Calculated properties

| Crystal | System | Method | Remark | d(outermost film cations–first electrode plane) [Å] | Rumpling of the electrode's first atomic plane [Å] | Area-normalized Bader charge of the adjacent half-electrode [e/nm²] | Average Bader charge of the film's outermost N atoms [e] | Furthest extent of the film's nitrogen beyond its last cation layer towards the electrode [Å] |
|---|---|---|---|---|---|---|---|---|
| w-Al0.67Sc0.33N(0001) capacitor (Pt(111) electrodes, shorted, V = 0) | 8 cation planes thick, ordered alloy with zigzag chains of the rarer cation, fcc Pt strained to fit the film, abrupt single-domain model, with W in place of the metal of the electrode's first plane at its top interface, polarized toward the top interface, at the interface that the polarization points away from | r2SCAN+rVV10 | not checked against measurements; an electrode reconstructed | 2.56 | 0.40 | -0.01 | -1.82 | 0.49 |